First-principles data

Task: estimate the B2GP-PLYP-D3(BJ)//ωB97X-D3(BJ) result for gaseous CoFCl(tmeda)⁺ (quintet, cation of: chlorofluoro(tetramethylethylenediamine)cobalt).
Answer: triplet–quintet electronic energy gap, E(triplet) − E(quintet) 0.38 eV